Formula	Case	Theory	Remark	Result
one N atom replacing one O atom in amorphous Ga-Zn oxide (Ga:Zn atomic ratio 1:5)	charge -1, as a nitride ion, with N bonded to Ga at 1.84 Å, Ga at 1.85 Å, Zn at 1.96 Å, Zn at 2.08 Å	DFT-r2SCAN	a learned potential made the glass	highest harmonic wavenumber of the defect's atoms, with the host held 810 cm-1; Bader charge of that N -1.61 e
indium phosphide	P self-interstitial, net charge +1 e	DFT-r2SCAN	such values missed their lab check, which had only other elements; one k-point can split like atoms by about 0.3 eV	initial-state In 3d binding-energy shift from the perfect crystal (one atom 1.2 Å from the defect's centre) 0.46 eV; initial-state P 2p binding-energy shift from the perfect crystal (one atom 1.3 Å from the defect's centre) 0.72 eV; initial-state P 2p binding-energy shift from the perfect crystal (mean over 2 atoms 2.6 Å from the defect's centre) 0.75 eV; initial-state P 2p binding-energy shift from the perfect crystal (one atom 2.9 Å from the defect's centre) 0.19 eV; initial-state P 2p binding-energy shift from the perfect crystal (one atom 3.2 Å from the defect's centre) 0.46 eV; initial-state In 3d binding-energy shift from the perfect crystal (one atom 3.8 Å from the defect's centre) 0.34 eV
SiO2 film on (11-20)-oriented 4H-SiC	O atom (bonded to 2 Si at 1.63 to 1.64 Å with an angle of 138°; 2.7 Å from the defect's centre; 3.7 Å into the amorphous SiO2 from the interface) at interstitial C (charge 0; 4.7 Å into the amorphous SiO2 from the interface) in a stack	PBEsol ΔSCF on HSE06 geometries	atoms' shifts narrowly missed their lab check; one small model of the interface	core-level O 1s binding-energy shift (relative to the same atom without the defect) -0.14 eV; initial-state part of the O 1s shift (relative to the same atom without the defect) 0.05 eV; final-state (screening) part of the O 1s shift (relative to the same atom without the defect) -0.19 eV
hydroxylated monoclinic ZrO2(-111) surface (4.5 bridging OH/nm²)	F atom (in C2F3O2; bonded to C; one of 2 alike) of reacted CF3COOH (split into C2F3O2 (on Zr) and H (on O)), surface coverage 0.75 nm⁻²	r2SCAN+rVV10	other products may be lower	bond length F-C 1.32 Å; height above the adsorbate-free surface's top heavy atom 3.0 Å
Y2O3 in non-crystalline form	reaction Y-O + H2O → Y-OH + H-O of one molecule with one Y-O bond, at one 2.18 Å bond picked as typical, with the attacked Y bonded to 6 O, and the leaving O to 5 Y at angles of 85°, 103°, 118° and 150° to the bond, before the molecule comes	r2SCAN+rVV10	a learned potential made the glass	Bader charge of the attacked Y 2.16 e; Bader charge of the leaving O -1.44 e
elementary step Al(CH3)3Cl* + Ta(CH3)3Cl* → Ta(CH3)4Cl* + Al(CH3)2Cl* on Al-terminated Al3Ta(110)	-	harmonic transition-state theory on rev-vdW-DF2	this method missed its lab check on barriers; only an estimate, as no saddle converged	log10 of the forward rate constant in s⁻¹ (200 °C, per site at unit coverages) -4.5; log10 of the forward rate constant in s⁻¹ (300 °C, per site at unit coverages) -1.8; log10 of the forward rate constant in s⁻¹ (400 °C, per site at unit coverages) 0.2; log10 of the backward rate constant in s⁻¹ (300 °C, per site at unit coverages) 3.3
fragmentation of a free LaF molecule into La⁺ + F⁻ by inelastic electron scattering	-	ωB97M-V//ωB97X-D3(BJ)	not checked against measurements; spin-contaminated; an atom's spin-orbit lowering may be too small	thermochemical threshold energy at 0 K 8.83 eV
iPrOH adsorbed on bare α-Al2O3(0001)	undissociated, 0.73 molecules/nm²	r2SCAN+rVV10	-	net Bader charge on the adsorbate 0.01 e; vacuum level shift on adsorption -0.67 eV